Simulation summary

Ti3V2CN4 (R3m), shear strain of +1.8% between the [0001] and [1-100] directions by DFT (PBEsol) → density of states within about 0.2 eV of the Fermi level 0.484 states/eV per atom, energy relative to the unstrained cell 2.127 meV/atom, shear stress 4.198 GPa
Pt2Si (P6_3/mmc), P = 3 GPa by WC → density of states within about 0.2 eV of the Fermi level 0.403 states/eV per atom
ordered AlAs0.25Sb0.75 (Cmmm), P = 2 GPa by DFT (PBEsol) → density of states within about 0.2 eV of the Fermi level 0.446 states/eV per atom
ordered Ge0.625Sn0.375 (P3m1), under biaxial strain of -3% in the (11-20) plane by PBE+D3 → density of states within about 0.2 eV of the Fermi level 0.089 states/eV per atom, energy relative to the unstrained cell 17.70 meV/atom, mean in-plane stress, positive in tension -3.382 GPa
WMo3Ir2Pt2 (Pmm2), +3.6% [010] uniaxial strain by DFT (PBEsol) → density of states within about 0.2 eV of the Fermi level 0.579 states/eV per atom, energy relative to the unstrained cell 26.18 meV/atom, uniaxial stress, positive in tension 14.79 GPa
CuIn2 (Amm2), P = 1 GPa by DFT (PBE) → density of states within about 0.2 eV of the Fermi level 0.392 states/eV per atom
PdPtCo2O4 (C2/m), under biaxial strain of -3% in the (100) plane by DFT (PBEsol) → density of states within about 0.2 eV of the Fermi level 0.211 states/eV per atom, mean in-plane stress, positive in tension -14.46 GPa
In2Ga2N3As (P3m1), at 4 GPa by r2SCAN+rVV10 (remark: doubtful: the k-mesh, or the interpolation on it, may be too coarse) → density of states within about 0.2 eV of the Fermi level 0.179 states/eV per atom
MnVSi2 (P2_1), -1.2% [010] uniaxial strain by DFT (PBEsol) → density of states within about 0.2 eV of the Fermi level 0.800 states/eV per atom, spin polarisation near the Fermi level 3.63 %, largest spin moment on one atom 0.698 μB, energy relative to the unstrained cell 1.867 meV/atom, uniaxial stress, positive in tension -3.965 GPa
Hg3CdS2Te2 (P4/mmm), P = 3 GPa by DFT (PBE) → density of states within about 0.2 eV of the Fermi level 0.470 states/eV per atom
Sr2TiNbSe6 (P4/mmm) by PW91 (remark: doubtful) → density of states within about 0.2 eV of the Fermi level 0.357 states/eV per atom
α-NiS, under biaxial strain of +2% in the (0001) plane by DFT (PBEsol) → density of states within about 0.2 eV of the Fermi level 0.658 states/eV per atom, mean Fermi velocity 3.636 10⁵ m/s, energy relative to the unstrained cell 7.756 meV/atom, mean in-plane stress, positive in tension 4.931 GPa